Within DFT-r2SCAN, Ti2HfCN2 (P3m1, no. 156) is found to have a density of states within about 0.4 eV of the Fermi level of 0.338 states/eV per atom.